Computed values

formula & system & functional & remark & Bader charge of the reacting O atom at the transition state [e] & Bader charge of the reacting H atom at the transition state [e] & Bader charge of the reacting Si atom at the transition state [e] & Bader charge of the reacting N atom at the transition state [e] \\
\hline
methylated amorphous SiO2 with 2.8 × 10¹⁴ Si-CH3/cm² and 1.4 × 10¹⁴ OH/cm² (SiOCH model) & reaction O-H* + SiH(NMe2)3 → O-SiH(NMe2)2* + HNMe2 (SiH(NMe2)3 = tris(dimethylamino)silane), 1.45 nm² cell & r²SCAN+rVV10 & one patch of a glass that a learned potential made; the slab may have a lower form & -1.59 & 0.52 & 3.08 & -1.38 \\